First-principles data

Q: What does r2SCAN give for the carbon–nitrogen complex (C_O–N_O) in alpha-Al2O3 (charge -1, C1 symmetry)?
A: The bond length C-N (at the defect) is 1.858 Å, the mean distance from N to 2 Al neighbours (for the defect's N) is 1.849 Å and the net spin moment is 0 μB.

Task: estimate the PBEsol at r2SCAN's lattice result for interstitial C in beta-Si3N4 (P63/m) (charge +1, C1 symmetry).
Answer: bond length C-N (the shortest at the defect) 1.366 Å